formula	symmetry	system	functional	remark	result
tetragonal intermetallic VMnAl2	P4/mmm, tetragonal	-3% biaxial strain parallel to (001)	DFT (LDA)	-	orbital moment m_orb of the most strongly magnetic element 0.030 μ_B; E_strained − E_unstrained 9.473 meV/atom; mean in-plane stress (negative in compression) -3.763 GPa
FeNi2Ga	P4/mmm	-	DFT-PBEsol	-	orbital moment m_orb of the most strongly magnetic element 0.088 μ_B
L12 CrPt3	Pm-3m, cubic	+3% equibiaxial strain in (110), other strain components zero	DFT-PBEsol	-	orbital moment m_orb of the most strongly magnetic element 0.174 μ_B; mean in-plane stress (negative in compression) 15.19 GPa
tetragonal intermetallic Fe3InCd2	P4/mmm, tetragonal	-	DFT (LDA)	-	orbital moment m_orb of the most strongly magnetic element 0.077 μ_B; Poisson's ratio (Voigt–Reuss–Hill average) 0.329; isotropic aggregate VP 4.609 km/s; transverse elastic wave velocity in the polycrystal 2.327 km/s; elastic-constant Debye temperature TD 317.1 K
tetragonal intermetallic MnCo2In3	P4/mmm, tetragonal	-	DFT-r2SCAN	doubtful	orbital moment m_orb of the most strongly magnetic element 0.015 μ_B
tetragonal intermetallic CrPt4Ni3	I4/mmm, tetragonal	uniaxial [001] strain of -3.6%	DFT-r2SCAN	doubtful	orbital moment m_orb of the most strongly magnetic element 0.015 μ_B; E_strained − E_unstrained 10.55 meV/atom; uniaxial tensile stress (negative in compression) -6.623 GPa
B2 CoFe	Pm-3m, cubic	-	rVV10	-	orbital moment m_orb of the most strongly magnetic element 0.060 μ_B
orthorhombic intermetallic WPt2Co	Cmcm, orthorhombic	P = 6 GPa	r²SCAN+rVV10	doubtful	orbital moment m_orb of the most strongly magnetic element 0.058 μ_B
trigonal intermetallic Fe2Co	P-3m1, trigonal	+2.4% biaxial strain parallel to (0001)	WC	-	orbital moment m_orb of the most strongly magnetic element 0.069 μ_B
tetragonal lanthanum manganese titanium silicide LaMnTiSi2	I-4m2, tetragonal	-	DFT (LDA)	-	orbital moment m_orb of the most strongly magnetic element 0.038 μ_B; Poisson's ratio (Voigt–Reuss–Hill average) 0.301
trigonal chromium vanadium zirconium nitride CrVZrN3	P3m1, trigonal	-	DFT (LDA)	-	orbital moment m_orb of the most strongly magnetic element -0.021 μ_B; Poisson's ratio (Voigt–Reuss–Hill average) 0.271; isotropic aggregate VP 8.556 km/s; transverse elastic wave velocity in the polycrystal 4.795 km/s; elastic-constant Debye temperature TD 756.5 K
hexagonal manganese ruthenium germanide MnRuGe	P63/mmc, hexagonal	-	DFT-r2SCAN	doubtful	orbital moment m_orb of the most strongly magnetic element 0.011 μ_B
L10 FeNi	P4/mmm	-	DFT-PBEsol	-	orbital moment m_orb of the most strongly magnetic element 0.052 μ_B
tetragonal intermetallic CoRh	P4/nmm, tetragonal	-	DFT (LDA)	-	orbital moment m_orb of the most strongly magnetic element 0.062 μ_B; Poisson's ratio (Voigt–Reuss–Hill average) 0.268; isotropic aggregate VP 6.481 km/s; transverse elastic wave velocity in the polycrystal 3.648 km/s; elastic-constant Debye temperature TD 532.3 K
tetragonal intermetallic MnCoIn	I4mm, tetragonal	-	DFT (LDA)	-	orbital moment m_orb of the most strongly magnetic element 0.022 μ_B
orthorhombic intermetallic Mn3Al2Sn	Cmmm, orthorhombic	-	DFT-r2SCAN	doubtful	orbital moment m_orb of the most strongly magnetic element 0.013 μ_B
CoPd2Zn	P4mm	-	DFT (LDA)	-	orbital moment m_orb of the most strongly magnetic element 0.088 μ_B
L21 InMnPd2	-	+3% biaxial strain parallel to (001)	DFT-PBEsol	-	orbital moment m_orb of the most strongly magnetic element 0.009 μ_B; E_strained − E_unstrained 3.801 meV/atom; mean in-plane stress (negative in compression) 0.728 GPa
FeNiAg2	P4mm	on the lattice of FeNiCu2	DFT-PBEsol	-	orbital moment m_orb of the most strongly magnetic element 0.047 μ_B
CuFeSb	P4/nmm	-	rVV10	-	orbital moment m_orb of the most strongly magnetic element 0.083 μ_B; Poisson's ratio (Voigt–Reuss–Hill average) 0.308; isotropic aggregate VP 4.317 km/s; transverse elastic wave velocity in the polycrystal 2.273 km/s; elastic-constant Debye temperature TD 297.3 K
Heusler Co2MnGa	Fm-3m	-1.6% uniaxial strain along [110]	DFT-PBEsol	-	orbital moment m_orb of the most strongly magnetic element 0.016 μ_B; E_strained − E_unstrained 2.152 meV/atom; uniaxial tensile stress (negative in compression) -3.949 GPa
Sc2CoAl	P4/mmm	on the lattice of Sc2CoIn	DFT-PBEsol	-	orbital moment m_orb of the most strongly magnetic element 0.036 μ_B
rhombohedral intermetallic CoPd	R-3m, rhombohedral	-	DFT (LDA)	-	orbital moment m_orb of the most strongly magnetic element 0.117 μ_B
face-centered cubic Ni	-	-	DFT-PBEsol	-	orbital moment m_orb of the most strongly magnetic element 0.046 μ_B
inverse Heusler CoGeMn2	-	-1.5% biaxial strain parallel to (001)	DFT (LDA)	-	orbital moment m_orb of the most strongly magnetic element 0.013 μ_B; E_strained − E_unstrained 2.671 meV/atom; mean in-plane stress (negative in compression) -2.744 GPa
tetragonal intermetallic Co2Ag3Al3	P4/mmm, tetragonal	P = 5 GPa	r²SCAN+rVV10	doubtful	orbital moment m_orb of the most strongly magnetic element 0.035 μ_B
hexagonal intermetallic LaFe2Sn	P63/mmc, hexagonal	-	DFT (LDA)	-	orbital moment m_orb of the most strongly magnetic element 0.050 μ_B; Poisson's ratio (Voigt–Reuss–Hill average) 0.329; isotropic aggregate VP 4.181 km/s; transverse elastic wave velocity in the polycrystal 2.113 km/s; elastic-constant Debye temperature TD 260.4 K
tetragonal intermetallic Pt3Ni4Cu	I4/mmm, tetragonal	P = 10 GPa	DFT-r2SCAN	doubtful	orbital moment m_orb of the most strongly magnetic element 0.039 μ_B
B2 MnNi	Pm-3m, cubic	+0.5% biaxial strain parallel to (001)	DFT-PBEsol	-	orbital moment m_orb of the most strongly magnetic element 0.010 μ_B; E_strained − E_unstrained -0.198 meV/atom; mean in-plane stress (negative in compression) -0.101 GPa
NbCo3	I4/mmm	at 4.5 GPa	DFT-PBEsol	-	orbital moment m_orb of the most strongly magnetic element 0.031 μ_B
trigonal intermetallic CoPt2In3	P-3m1, trigonal	-	DFT-r2SCAN	doubtful	orbital moment m_orb of the most strongly magnetic element 0.062 μ_B
Ni2In-type MnNiSi	-	P = 3 GPa	DFT-r2SCAN	doubtful	orbital moment m_orb of the most strongly magnetic element 0.004 μ_B